With RPBE on rescaled r2SCAN geometries, we obtain for a suspended (001)-oriented film, 1.78 nm in thickness, of titanium disilicide (space group No. 63) (10-atomic-layer-thick film) an electronic density of states at the Fermi energy, N(EF) of 0.238 states/(eV atom).